Simulation summary

1. VSnO2 [R-3m], (11-20) surface, 4.6 Å film: r2SCAN DOS near E<sub>F</sub> (about ±0.2 eV) 0.399 states/eV per atom, near-E<sub>F</sub> spin polarization 71.69 %, maximum spin magnetic moment on a single atom 1.671 μ_B